First-principles data

* ScVGe in P4/nmm: r²SCAN volume 17.0 Å³ per atom
* AuCrS4 in P2/m: HSE06 formation energy -0.40 eV per atom
* MgAl2Se4 in R-3m, no. 166: r2SCAN+rVV10 lowest optical vibration at Γ 39 cm⁻¹, highest vibration at Γ, with the longitudinal shift 481 cm⁻¹
* Li2NiCuP2 in P-4m2, no. 115: r²SCAN density 4.13 g/cm³, energy above competing phases 179 meV/atom, cohesive energy 3.51 eV/atom, states at Fermi level 0.50 per eV per atom